DFT results

tetragonal (P42/nmc) HfO2 with Sc on 6.25% of the cation sites and compensating vacancies on 1.56% of the O sites (clamped to the polar phase's (111) plane at +1% biaxial strain, in its own lowest orientation, one quasi-random Hf30Sc2O63 cell) was studied in HSE06 on r2SCAN+rVV10 geometries (remark: not checked against measurements; the tetragonal cell is distorted, and is tetragonal only on average), where its highest occupied state relative to that of the polar Pca2_1 film (anion alignment) equals -0.14 eV and its CBO with respect to the polar Pca21 film, aligned at the anions equals 0.82 eV.